DFT results

cubic diamond (carbon) was studied in PBE, where its computed E_gap equals 4.3 eV. Measurements on it find a band gap of 5.5 eV (diamond, bulk).
Within PBEsol, an ordered Mg₀.₅Cd₀.₅S₀.₅Se₀.₅(11-20) slab (#156) (8.3 Å film) is found to have a computed E_gap of 2.3 eV.
A two-dimensional structure of ordered SnPtSe₂.₅S₁.₅ was studied in HSE06@PBE, where its computed E_gap equals 1.5 eV.
WGeSi (#63) was studied in rSCAN, where its computed E_gap equals 0.0 eV.
The (110) surface of zinc-blende GaAs (F-43m) (22.4 Å film) was studied in HSE06@PBE, where its computed E_gap equals 1.1 eV. In the lab, bulk GaAs (sphalerite, F-43m) shows a band gap of 1.43 eV (at Γ).
Ca3As2O8 (R-3m) was studied in HSE06@PBE, where its computed E_gap equals 5.9 eV.
A two-dimensional structure of 6H-cadmium iodide (#164) (2 layers) was studied in PBE+D3(BJ), where its computed E_gap equals 2.3 eV. Experimentally, bulk CdI2 (phase not stated) has a band gap of 3.48 eV.
Within HSE06@PBE, α-Ga2O3 (R-3c) is found to have a computed E_gap of 4.4 eV. Measurements on it find a band gap of 5.1 eV (α, corundum).
Within PBEsol, KCuS2 (Cmcm) is found to have a computed E_gap of 0.7 eV.
Be₅ZnO₆ (#157) was studied in PBE, where its computed E_gap equals 4.9 eV.
zircon-type ScAsO4 (I41/amd) was studied in LDA, where its computed E_gap equals 3.8 eV.
Within MS2, a two-dimensional structure of hafnium disulfide is found to have a computed E_gap of 1.6 eV.